{"compound": "SrNi2GeP", "space_group": "P4/nmm", "method": "DFT (r2SCAN)", "formation energy [eV atom⁻¹]": -0.68}